Calculated properties

crystal  symmetry  system  functional  remark  result
geikielite (MgTiO3)  R-3  -  r²SCAN  -  hole self-trapping energy 0.70 eV; depth of the self-trapped hole's level 1.94 eV; depth of the level of a hole self-trapped on O 1.94 eV
Tm4Pt3  R-3  -  r²SCAN  4f moments left out  net magnetic moment 0.00 μB per atom
Ca4N2HBr  R-3m  (01-18) surface  r²SCAN  -  surface energy 0.56 J/m²
SrThN2  R-3m  -  r²SCAN  -  bulk modulus 124 GPa
CoIr2  Immm  (013) face  r²SCAN  -  work function 5.35 eV
BaV2O6  C222  -  r²SCAN  -  depth of the self-trapped electron's level 1.60 eV; electron self-trapping energy 0.64 eV; self-trapping energy of an electron on a metal or metalloid 0.64 eV
BiCdS2Cl  Pnma  -  r²SCAN+rVV10  -  shear modulus 21 GPa; Young's modulus 56 GPa
Hf8N7  Fm-3m  no spin  r²SCAN  -  volume 12.3 Å³ per atom
Pd4AlSi  Pmc21  slab: large  r²SCAN  -  adsorption energy of H less that of S by r2SCAN 1.06 eV
HfRu3B  Pm-3m  (221) face  r²SCAN  -  surface energy 3.00 J/m²
Pt2Au13  P-1  -  r²SCAN  -  adsorption energy of H by r2SCAN -0.48 eV; adsorption energy of OOH by r2SCAN 4.007 eV; adsorption energy of H less that of OOH by r2SCAN -4.49 eV
YNi2Si2  I4/mmm  (103) face, spin polarization neglected  r²SCAN  -  work function 4.13 eV